Calculated properties

[r²SCAN+U] orthorhombic LaMoO4 in Cmcm, (110) surface plane, outermost layer 2 O, subsurface Mo: height of occupied surface states above the valence-band maximum (VBM) = 0.46 eV, isotropic part of the surface stress tensor (positive for tension) = 1.3 N/m
[HSE06] Ba2MnO3 in C2/c, (010) surface, ending in 2 Ba over 2 O, from the bulk band edges: ionization potential = 2.61 eV
[r2SCAN] tetragonal CaMn2P2 in I4/mmm, (103) surface plane, outermost layer Mn, subsurface P, from the bulk band edges: conduction band minimum below the vacuum level = 3.44 eV
[DD-RSH-CAM] orthorhombic Mg8B5N10I in Imma, Va_Mg, 8i site at (0.2, 0.25, 0.03): trap level E_t − E_v (-/2-) = 2.68 eV, trap depth E_c − E_t (-/2-) = 2.69 eV